[r²SCAN] MoO₃-II (space group P2₁/m, No. 11), point defect Ag_Mo, 1 in every 8 substituted: M_tot per cell = 3 μ_B, largest single-site spin moment (m_max) = 1.746 μ_B
[HSE06] tetragonal CaTi₂Ir₃(110) surface (space group P4/mmm, No. 123), slab thickness = 8.6 Å: calculated band gap = 0.00 eV
[r2SCAN+rVV10] TiNb2Mo3 (space group P4/mmm), Ta substituting for Nb, 1 in 8: ΔE_sub = -0.11 eV
[HSE03] Mg2Pd4In3 (space group P-3m1), Ni substituting for Pd (14-fold site), 1 in 16: mean density of states in a window of roughly ±0.4 eV centred on E_F = 0.308 states/eV per atom